DFT results

With DFT (LDA), we obtain for a two-dimensional structure of 3R-MoSe2 (3-layer-thick film) (remark: doubtful) an ionization energy of 5.25 eV. With PBE+D3(BJ), we obtain for a two-dimensional structure of tetradymite (Bi2Te2S) (#166) (1-layer) an ionization energy of 5.38 eV. With PBE+D3(BJ), we obtain for a neutral S vacancy (site 2 of 3) in a sheet of As4S3Se3 (30-atom cell) (remark: doubtful) an ionization energy of 4.93 eV. With HSE06@PBE, we obtain for an antifluorite Li2S(110) slab (#225) (6.0 Å thick film) an ionization energy of 6.06 eV. With DFT-PBE, we obtain for a trigonal Mg2ZnO3(10-10) slab (#164) (7.8 Å thick film) an ionization energy of 4.14 eV. Calculations on a rhombohedral InCu3O2(0001) slab (#166) (13.1 Å thick film) with RPBE yield an ionization energy of 4.18 eV. Calculations on an orthorhombic PbSnS2(010) slab (#38) (4.1 Å thick film) with DFT-PBEsol yield an ionization energy of 4.94 eV. With DFT (LDA), we obtain for a pyrite-type ZnSe2(110) slab (4.5 Å thick film) an ionization energy of 5.53 eV.